DFT results

tetragonal NiPdSrSb2(100) (space group P4/nmm, #129), slab thickness = 6.8 Å by DFT-LDA => work function 3.88 eV
MgHfBi (space group P4/nmm), (100) surface, 6.5 Å film by GGA-PBEsol => work function 3.94 eV